{"formula": "AgGaSnS4", "sg": "I-4", "xc": "r2SCAN+rVV10", "valence-band separation Ev1 − Ev2 [eV]": 0.00}
{"formula": "CsClO4", "sg": "Pnma", "observed": "bulk modulus 15 GPa", "xc": "r2SCAN meta-GGA", "pressure derivative of the band gap [meV/GPa]": 207, "computed band-gap deformation potential dE_g/d ln V [eV]": -3.13, "computed direct band gap deformation potential ∂Eg,dir/∂ln V [eV]": -2.93, "B [GPa]": 15.1}
{"formula": "Rb2PdPoO6", "sg": "P-3m1", "xc": "r2SCAN meta-GGA", "Bader partial charge averaged over Rb sites [e]": 0.89, "Bader partial charge averaged over Pd sites [e]": 1.40, "Bader partial charge averaged over Po sites [e]": 2.79, "Bader partial charge averaged over O sites [e]": -1.00}
{"formula": "Ti4Ga3", "sg": "P6/mmm", "xc": "r2SCAN meta-GGA", "density of electronic states at εF [per eV per atom]": 0.38}